{"formula": "tetragonal PVO4", "sg": "I-4, no. 82", "xc": "PBE", "formation energy [eV per atom]": -2.2}
{"formula": "tetragonal Rb2FCl", "sg": "P4/mbm, no. 127", "xc": "SevenNet-0 (machine-learned potential)", "formation energy [eV per atom]": -2.2}
{"formula": "orthorhombic Cu4Pt", "sg": "Immm, no. 71", "xc": "LDA", "remark": "doubtful: it includes the strain energy of another functional's geometry", "formation energy [eV per atom]": 0.0}
{"formula": "In8As3PSb4", "sg": "P3m1", "xc": "PBEsol", "formation energy [eV per atom]": -0.1}